ZrAsS (Immm) was studied in r2SCAN meta-GGA, where its occupied S 3p band center relative to the Fermi level equals -3.46 eV.
Within r2SCAN+rVV10, GeRhSe4 (C2/m, No. 12) is found to have an occupied Se 4p band center relative to the Fermi level of -3.04 eV.
CeCr6S8 (R-3, No. 148) was studied in r2SCAN meta-GGA, where its occupied S 3p band center relative to the Fermi level equals -4.16 eV.
Within r2SCAN+U+rVV10, Cs2TlMnBr6 (Fm-3m) is found to have an occupied Mn 3d band center relative to the Fermi level of -4.06 eV, a n(Br 4p) per atom summed over filled states of 5.5 and an occupied Br 4p band center relative to the Fermi level of -2.33 eV.
Within r2SCAN+rVV10, As3K3Sn (Cm, No. 8) is found to have an occupied As 4s band center relative to the Fermi level of -10.74 eV, a n(As 4p) per atom summed over filled states of 3.8 and an occupied As 4p band center relative to the Fermi level of -2.71 eV.
La6As2Te3Se (C2/m) was studied in r2SCAN+rVV10, where its occupied Se 4p band center relative to the Fermi level equals -4.45 eV.
Within r2SCAN+rVV10, La6SrTe8 (Fm-3m, No. 225) is found to have an occupied Te 5p band center relative to the Fermi level of -3.48 eV.
SnGeAsP (P3m1) was studied in r2SCAN+rVV10, where its occupied P 3p band center relative to the Fermi level equals -4.01 eV.
CrNb2S4Se2 (Pm, No. 6) was studied in r2SCAN+rVV10, where its occupied S 3p band center relative to the Fermi level equals -3.14 eV.
Within r2SCAN+rVV10, SbSn4Te5 (I4/m, No. 87) is found to have an occupied Sb 5p band center relative to the Fermi level of -3.70 eV, a n(Te 5s) per atom summed over filled states of 1.8, an occupied Te 5s band center relative to the Fermi level of -12.03 eV, a n(Te 5p) per atom summed over filled states of 4.2 and an occupied Te 5p band center relative to the Fermi level of -3.61 eV.
Within r2SCAN meta-GGA, Co3Sb4U3 (I-43d, No. 220) is found to have an occupied Sb 5s band center relative to the Fermi level of -9.68 eV, a n(Sb 5p) per atom summed over filled states of 3.3 and an occupied Sb 5p band center relative to the Fermi level of -3.09 eV.
Within r2SCAN+rVV10, AmCoFrSe3 (Cmcm, No. 63) is found to have an occupied Se 4p band center relative to the Fermi level of -2.54 eV.
Mo3S6Te2W (P-6m2, No. 187) was studied in r2SCAN+rVV10, where its occupied Te 5p band center relative to the Fermi level equals -3.74 eV, its n(S 3p) per atom summed over filled states equals 4.3 and its occupied S 3p band center relative to the Fermi level equals -4.71 eV.
Within r2SCAN meta-GGA, CuInSSe2Ti (Cmcm, No. 63) is found to have an occupied Ti 3d band center relative to the Fermi level of -3.03 eV, a n(Se 4p) per atom summed over filled states of 4.6, an occupied Se 4p band center relative to the Fermi level of -3.43 eV, a n(S 3p) per atom summed over filled states of 4.8 and an occupied S 3p band center relative to the Fermi level of -4.30 eV.
C2LaMnNi (I-4m2, No. 119) was studied in r2SCAN meta-GGA, where its occupied Ni 3d band center relative to the Fermi level equals -3.20 eV, its n(C 2p) per atom summed over filled states equals 3.3 and its occupied C 2p band center relative to the Fermi level equals -4.33 eV.
Ba2Bi3Ga (Pmm2, No. 25) was studied in r2SCAN+rVV10, where its occupied Bi 6s band center relative to the Fermi level equals -10.80 eV, its n(Bi 6p) per atom summed over filled states equals 3.8 and its occupied Bi 6p band center relative to the Fermi level equals -2.32 eV.
Within r2SCAN+rVV10, CaLaSr2Te4 (P2/m, No. 10) is found to have an occupied Te 5p band center relative to the Fermi level of -3.77 eV.
Within r2SCAN meta-GGA, As2P3Sc6Te (C2/m, No. 12) is found to have an occupied P 3p band center relative to the Fermi level of -3.17 eV, a n(Te 5s) per atom summed over filled states of 1.7, an occupied Te 5s band center relative to the Fermi level of -12.42 eV, a n(Te 5p) per atom summed over filled states of 4.6 and an occupied Te 5p band center relative to the Fermi level of -4.00 eV.
Ag5Ra2S6Yb (C2/m, No. 12) was studied in r2SCAN meta-GGA, where its occupied S 3p band center relative to the Fermi level equals -2.40 eV.
AsCSb2Zr4 (P-3m1, No. 164) was studied in r2SCAN meta-GGA, where its occupied Sb 5p band center relative to the Fermi level equals -2.84 eV, its n(As 4s) per atom summed over filled states equals 1.5, its occupied As 4s band center relative to the Fermi level equals -11.98 eV, its n(As 4p) per atom summed over filled states equals 3.7 and its occupied As 4p band center relative to the Fermi level equals -4.05 eV.
AsCHfTa (P6_3mc, No. 186) was studied in r2SCAN meta-GGA, where its occupied As 4s band center relative to the Fermi level equals -11.79 eV, its n(As 4p) per atom summed over filled states equals 3.7 and its occupied As 4p band center relative to the Fermi level equals -3.80 eV.
Within r2SCAN meta-GGA, C2HfSb2Ti3 (P3m1, No. 156) is found to have an occupied Sb 5s band center relative to the Fermi level of -10.07 eV, a n(Sb 5p) per atom summed over filled states of 3.5 and an occupied Sb 5p band center relative to the Fermi level of -3.79 eV.
Within r2SCAN+rVV10, KRhNpSe3 (P21/m) is found to have an occupied Np 5f band center relative to the Fermi level of -0.76 eV, a n(Se 4p) per atom summed over filled states of 4.5 and an occupied Se 4p band center relative to the Fermi level of -3.10 eV.
Within r2SCAN meta-GGA, As4Cu3La2Rh (P-4m2, No. 115) is found to have an occupied Cu 3d band center relative to the Fermi level of -3.63 eV, a n(As 4s) per atom summed over filled states of 1.6, an occupied As 4s band center relative to the Fermi level of -11.59 eV, a n(As 4p) per atom summed over filled states of 3.7 and an occupied As 4p band center relative to the Fermi level of -3.95 eV.